With rev-vdW-DF2, we obtain for an ordered monolayer of the phosphonic acid C6H2F5O3P (R-PO(OH)2 → RPO3H* + ½ H2, R = pentafluorophenyl) on bare Ta(110) (3.72 molecules per nm², 2 per cell) (remark: this kind of calculation missed its lab check) a monolayer thickness (from the uncoated surface's top atom to the molecules', not counting H) of 8.5 Å.